Simulation summary

α-quartz SiO2(10-10) with 7.6 vicinal silanols per nm², etch step (*O)3Si(OH) + HF(g) → (*O)2SiF(OH) + *OH (HF breaking the Si-O back bond), 1.31 nm² cell
functional: r2SCAN+rVV10
remark: this method missed its lab check on barriers
activation barrier relative to the adsorbed reactants: 1.94 eV
transition-state energy relative to the separated reactants: 1.26 eV

Cl-covered Ge(111), reaction BH3(g) + Cl* → BH2* + HCl(g) (exchange with a surface group; the two bonds swap partners) at a surface Ge atom, 1.25 nm² cell
functional: HSE06-D3(BJ)//r2SCAN+rVV10
remark: not checked against measurements
activation barrier relative to the adsorbed state: 1.99 eV
transition-state energy relative to the separated reactants: 1.72 eV
barrier for the back reaction of the adsorbed products: 1.59 eV
overall activation energy, largest rise from any state to a later one, with desorption included: 1.99 eV